{"compound": "Pb2Sn2S3Te", "space_group": "Pmm2", "method": "GGA-PBEsol", "energy of formation [eV per atom]": -0.4}
{"compound": "Mo2Ni7", "space_group": "C2/m", "method": "LAK", "remark": "doubtful: it includes the strain energy of another functional's geometry", "energy of formation [eV per atom]": 0.1}
{"compound": "Mg3Cd3SSe5", "space_group": "P3m1", "method": "r²SCAN", "energy of formation [eV per atom]": -1.1}
{"compound": "Cd6Se4TeS", "space_group": "C222", "method": "r²SCAN", "energy of formation [eV per atom]": -0.7}
{"compound": "NbIrSi", "space_group": "Pnma", "method": "BLYP", "remark": "doubtful: it includes the strain energy of another functional's geometry", "energy of formation [eV per atom]": -0.6}
{"compound": "Mg2SnS4", "space_group": "P-3m1", "method": "GGA-PBEsol", "energy of formation [eV per atom]": -1.0}
{"compound": "MgHgZn2S3Se", "space_group": "Cm", "method": "GGA-PBEsol", "energy of formation [eV per atom]": -0.8}
{"compound": "ZrIn6", "space_group": "Fm-3m", "method": "DFT-LDA", "energy of formation [eV per atom]": -0.1}
{"compound": "NaPbSb", "space_group": "P63mc", "method": "r²SCAN", "energy of formation [eV per atom]": -0.3}
{"compound": "V2Pt2Se7Te", "space_group": "P3m1", "system": "spins ferromagnetic", "method": "r²SCAN+D3(BJ)", "energy of formation [eV per atom]": -0.6}
{"compound": "triclinic CaGe2O5", "method": "GGA-PBEsol", "energy of formation [eV per atom]": -2.2}
{"compound": "NaLiV2S4", "space_group": "P-3m1", "method": "TM", "energy of formation [eV per atom]": -1.2}
{"compound": "Pd6AlSb", "space_group": "Amm2", "method": "r²SCAN", "energy of formation [eV per atom]": -0.5}
{"compound": "Hf2TiVO8", "space_group": "Pmm2", "method": "DFT-LDA", "remark": "doubtful: it includes the strain energy of another functional's geometry", "energy of formation [eV per atom]": -3.6}
{"compound": "HfBi", "space_group": "P213", "method": "GGA-PBEsol", "energy of formation [eV per atom]": -0.3}
{"compound": "Ca4Au2O", "space_group": "P21/m", "method": "r²SCAN", "energy of formation [eV per atom]": -1.3}
{"compound": "Ta2ZrS2Se4", "space_group": "P3m1", "method": "HSE06+D3(BJ)", "remark": "doubtful: it includes the strain energy of another functional's geometry", "energy of formation [eV per atom]": -1.1}
{"compound": "Y3PdCd2", "space_group": "P-3m1", "method": "GGA-PBEsol", "energy of formation [eV per atom]": -0.5}
{"compound": "LaRuGe", "space_group": "P4/nmm", "method": "HSE", "energy of formation [eV per atom]": -0.8}
{"compound": "Al2Ge2O7", "space_group": "C2/c", "method": "mBEEF", "remark": "doubtful: it includes the strain energy of another functional's geometry", "energy of formation [eV per atom]": -2.6}
{"compound": "SrAuGa6", "space_group": "P4/mmm", "method": "rSCAN", "energy of formation [eV per atom]": -0.4}
{"compound": "LiCu2F6", "space_group": "P321", "method": "TPSS", "remark": "doubtful: it includes the strain energy of another functional's geometry", "energy of formation [eV per atom]": -1.7}
{"compound": "Hf3Se5Te", "space_group": "R3", "method": "r²SCAN+rVV10", "remark": "doubtful: it includes the strain energy of another functional's geometry", "energy of formation [eV per atom]": -1.5}
{"compound": "CdSbS2Cl", "space_group": "C2/m", "method": "MACE-MPA-0 (machine-learned potential)", "energy of formation [eV per atom]": -0.6}